We ran BEEF-vdW on the AgBS2(001) surface (No. 15) (thickness t = 6.9 Å) and found that its electron affinity is 4.11 eV.
We ran r2SCAN on the ordered Mg0.5Hg0.5I(11-20) surface (No. 166) (thickness t = 6.1 Å) and found that its electron affinity is 2.65 eV.
We ran HSE06 on a sheet of InSbSe3 (remark: doubtful) and found that its electron affinity is 4.43 eV.
We ran r2SCAN on the (11-20) surface plane of rubidium hexafluoridobromate(V) (RbBrF6) (No. 166) (thickness t = 3.9 Å) and found that its electron affinity is 4.51 eV.
When the KHSe3(100) surface (No. 2) (thickness t = 6.3 Å) is calculated with LDA, the electron affinity is 3.78 eV.
When the Ga2SSe2(010) surface (No. 8) (thickness t = 5.6 Å) is calculated with HSE06, the electron affinity is 3.87 eV.
When the ordered Sc0.5In0.25Al0.25N(110) surface (No. 123) (thickness t = 11.1 Å) is calculated with PBEsol, the electron affinity is 3.45 eV.
When the (100) surface of Cu2SnS3 (Cmc21) (17.0 Å film) is calculated with PBEsol, the electron affinity is 4.76 eV.
We ran TASK on the MgZn2O3(10-10) surface (No. 164) (thickness t = 10.4 Å) and found that its electron affinity is 4.07 eV.
We ran HSE06 on the ordered Ga0.8Al0.2P0.8Sb0.2(010) surface (No. 8) (thickness t = 3.9 Å) and found that its electron affinity is 3.44 eV.
We ran optPBE-vdW on the YScTe3(010) surface (No. 11) (thickness t = 8.4 Å) and found that its electron affinity is 4.79 eV.
When the HgZn2Te3(010) surface (No. 44) (thickness t = 19.7 Å) is calculated with PBEsol, the electron affinity is 4.11 eV.